Calculated properties

FeNbI6 in C2, monoclinic; r2SCAN+U; ΔEf: -0.52 eV atom⁻¹
NaSrSb in F-43m, cubic; r2SCAN; ΔEf: -0.98 eV atom⁻¹
MgTe in P42/mnm; PBE; ΔEf: -0.85 eV atom⁻¹ [lab value: MgTe (phase not stated): formation enthalpy -50 kcal/mol (298 K)]
CuCoF6 in C2/m, monoclinic; r2SCAN+U; ΔEf: -1.89 eV atom⁻¹
Cu4NiO5 in I4/m, tetragonal; r2SCAN; ΔEf: -0.72 eV atom⁻¹
Ba2LaF7 in P63/mmc; r2SCAN; ΔEf: -4.26 eV atom⁻¹
Sc2PtHgSn2 in R3m, rhombohedral; HSE06; ΔEf: -0.85 eV atom⁻¹
OsVF8 in P2/c, monoclinic; r2SCAN+U; ΔEf: -2.38 eV atom⁻¹
Ar2NaSbF6 in Fm-3m, cubic; r2SCAN; ΔEf: -2.15 eV atom⁻¹
MnPt3Si in P4/nmm, tetragonal; PBE; ΔEf: -0.60 eV atom⁻¹
o-Ni4B3; r2SCAN; ΔEf: -0.28 eV atom⁻¹ [lab value: formation enthalpy -179.1 kJ/mol (orthorhombic, 298 K)]
tetragonal silver indium selenide; PBE; ΔEf: -0.42 eV atom⁻¹ [lab value: formation enthalpy -241.8 kJ/mol]